First-principles data

TcNa3N3 in P21/c by r²SCAN -> avg. Bader vol. (Na) 9.2 Å^3, avg. Bader vol. (Tc) 14.1 Å^3, avg. Bader vol. (N) 20.7 Å^3
Fr2TcF6 in P-3m1 by r²SCAN -> energy above hull (E_hull) 0.0 meV/atom, crystallographic density D_x 6.07 g/cm^3, heat of formation with spin-orbit effects included -2.844 eV atom⁻¹
TcH6F12 in R-3 by r2SCAN+rVV10 -> cell volume per atom 11 A^3/atom
Rh5La2Sb2 in P4/mmm by r²SCAN -> ρλ figure of merit along the worst transport axis 26.5 ×10⁻¹⁶ Ω m²